First-principles data

Q: What does PBEsol give for a neutral Ta vacancy in Ta2O5 (Cmmm) (28-atom cell) (remark: doubtful: the moment doesn't fit the electron count, so bands are partly filled on this k-mesh)?
A: The total spin magnetic moment of the cell is 2.011 μB and the largest single-site spin moment (m_max) is 0.830 μB.

Q: What does r2SCAN give for substitutional Se on the Cl site (next to 1 Au) in double perovskite Cs2AgAuCl6 (I4/mmm) (on 1 of 18 sublattice sites)?
A: The total spin magnetic moment of the cell is 1.001 μB and the largest single-site spin moment (m_max) is 0.512 μB.